Calculated properties

optB86b-vdW on r2SCAN geometries predicts that interstitial Rh (Rhᵢ) diffusion in tungsten [Pm-3n] (remark: not checked against measurements) has a solution energy at the highest saddle point, relative to bulk Rh of 6.85 eV. r2SCAN on HSE06 geometries predicts that Ti on Hf's site in HfSiO4 [I41/amd] (charge -1, spin 1/2, about D2d symmetry, nucleus: Si with 4 O at 1.61 to 1.63 Å, 3.6 Å from the atom with the most spin, mean of 4 alike) has a site spin magnetisation (Voronoi-cell integration) of 0.002 electrons. HSE06-D3(BJ)//r2SCAN+rVV10 with a ωB97M-V cluster correction predicts that the etch step (*Ge)(*GeH)2Ge• + CF3I(g) → (*Ge)(*GeH)2GeI + CF3(g) (the dangling bond taking I from CF3I) on Ge(110), with one H on each top Ge atom (1.36 nm² cell) (remark: r2SCAN+rVV10 missed its lab check on barriers; no saddle was found; semilocal DFT tends to lower or remove radicals' barriers; the barrier from the intact adsorbed state is unknown) has an overall E_a (max. rise from any state to a later one, incl. desorption) of 0.12 eV. DD-PBE0 on r2SCAN geometries predicts that an Ir atom dissolved interstitially in amorphous Al₂SiO₅ (charge q = +2, E_F − E_VBM = E_g/2, mean of the per-cell minimum-energy sites) (remark: not checked against measurements; a learned potential made the glass) has a dissolution energy with respect to a free Ir atom of -2.19 eV. DFT-HSE06 predicts that self-trapped holes (a peroxide at charge +2) in amorphous In-Ga oxide (In:Ga = 1:5) (on atoms within a few Å of an O site at the top of the valence band, originally bonded to Ga at 1.85 Å, Ga at 1.90 Å, In at 2.23 Å, Fermi level at the conduction band minimum, against the perfect film) (remark: a learned potential made the glass; not checked against measurements, and a related check on crystals missed; a single hole may be bound too weakly; one site in one model) has an E^f (q = +1) of 2.56 eV. harmonic transition-state theory on r2SCAN+rVV10//rev-vdW-DF2 gives the elementary step SiClF₃* → SiClF₂* + F* on the Si-terminated (210) surface of HfSi (cell with b < c < a) (remark: the same calculation in rev-vdW-DF2 missed its lab check on barriers; DFT didn't follow the whole path) a log10 k_f(200 °C) in s⁻¹ of 9.2, a log10 k_f(300 °C) in s⁻¹ of 9.7, a log10 k_f(400 °C) in s⁻¹ of 10.0, a log10 of the reverse rate coefficient in s⁻¹ per surface site at 300 °C, for unit coverages of the reacting species of -0.8 and a log10 of the reactive uptake coefficient per gas-surface collision at T = 300 °C of -1.8. r2SCAN with half a core hole gives an O atom (of a hydroxyl; neighbours In at 2.22 Å (which has 6 O), In at 2.25 Å (6 O), In at 2.37 Å (6 O); H at 0.983 Å; 0.98 Å from the defect) at interstitial H (charge +1; as a hydroxyl; nearest metals In at 2.7 Å, In at 2.8 Å, Zn at 2.8 Å, In at 2.9 Å and In at 3.1 Å) in a-InZnO (In:Zn = 2:1) (1 eV broadening, energies calibrated against the measured ZnO peak) (remark: such values missed their lab check; a learned potential made the glass) an oxygen K-edge XAS onset (0.25 Mb cross-section threshold) of 533.64 eV, a center of mass of the O K-edge XAS spectrum between 528 and 548 eV of 539.83 eV, a photon energy of the 1st of 2 absorption maxima at the oxygen K edge of 535.3 eV and an O K-edge XAS peak position (peak 2 of 2) of 539.4 eV. DFT-r2SCAN gives interstitial B (Bᵢ) diffusion in Nb₄N₃ [I4/mmm] (on the way B takes a site of N and pushes that atom out, at the highest saddle for diffusion in three dimensions, B next to 6 Nb, host N displaced off the lattice sites) (remark: rough, from a coarse k-mesh) a relaxation volume of 10.9 Å^3.